Sc2TaNbO8 (Immm) by WC => reciprocal of the direction-averaged inverse hole effective mass 2.084 m0
H2HgNBr (Pmma) by rev-vdW-DF2 => atomic volume 16.7 A^3/atom